r2SCAN+SOC run on NaAgI6 (space group P-1) finished: formation enthalpy = -0.57 eV per atom
r2SCAN+rVV10 run on CO2 (space group P4_2/mnm) finished: formation enthalpy = -1.40 eV per atom
DFT (r2SCAN) run on ZnIn2SnAs4 (space group I-42m) finished: formation enthalpy = -0.33 eV per atom
DFT (r2SCAN) run on Zr7Ni6 (space group R-3m) finished: formation enthalpy = -0.31 eV per atom
RPA@r2SCAN run on Nb5W2 (space group R-3m) finished: formation enthalpy = -0.02 eV per atom
DFT (r2SCAN) run on Ag6AsPSe8 (space group Pm) finished: formation enthalpy = -0.14 eV per atom
DFT (r2SCAN) run on UPd2Pb2 (space group I4/mmm) finished: formation enthalpy = -0.17 eV per atom
DFT (r2SCAN) run on Ta8Ru3Zn (space group P4/mmm) finished: formation enthalpy = -0.22 eV per atom
SevenNet-l3i5+D3(BJ) (machine-learned potential) run on LiO2F (space group P42/ncm) finished: formation enthalpy = -0.19 eV per atom
DFT (r2SCAN) run on Ba2OPo (space group P4/nmm) finished: formation enthalpy = -2.40 eV per atom
hybrid DFT (HSE06) run on La4AsP2Se (space group P2/m) finished: formation enthalpy = -1.97 eV per atom
rVV10 run on C12H4F4Br2O2 (space group P-1) finished: formation enthalpy = -0.46 eV per atom